Calculated properties

Rh-Ir-In compound RhIrIn₄ in P4/mmm, No. 123
functional: r2SCAN
reflectance at 450 nm: 32 %
reflectance at 550 nm: 35 %
reflectance at 633 nm: 41 %
reflectance at 650 nm: 43 %

In₂GaAlSe₆ (indium gallium aluminum selenide) in C2/c, No. 15
functional: r²SCAN+rVV10
shortest Al–Se distance: 2.40 angstrom
shortest Ga–Se distance: 2.40 angstrom
shortest In–Se distance: 2.69 angstrom

AgTiO3 in P-1
functional: r2SCAN
E_f: -2.00 eV atom⁻¹

Ni-Ga-Al compound Ni₆GaAl₃ in P2₁/m, No. 11
functional: r2SCAN
principal component of the electric field gradient at the gallium site: 1.21 ×10²¹ V/m²
EFG asymmetry (Ga): 0.15
absolute value of the nuclear quadrupole coupling constant of gallium: 5.00 MHz
maximum gallium nuclear quadrupole resonance (NQR) frequency: 2.51 MHz

Ca₂IrPtN (calcium iridium platinum nitride) in P4/mmm, No. 123
functional: r2SCAN
L* value: 81
CIELAB a*: -1
b*: 3
CIELAB chroma C*: 3

La-Ni-Pd compound La₃NiPd in P2₁/m, No. 11
functional: r2SCAN
mean Bader effective charge QB of La: 0.95 e
mean Bader effective charge QB of Ni: -1.13 e
mean Bader effective charge QB of Pd: -1.71 e

Fe-Co compound Fe₅Co₃ in P4/mmm, No. 123
functional: r2SCAN
real part ε1 of the complex permittivity for 633 nm light: -0.16
imaginary permittivity ε″ at 633 nm: 20

Na₆CdO₄ (sodium cadmium oxide) in P4₂/nmc, No. 137
functional: HSE06
calculated electronic band gap: 2.83 eV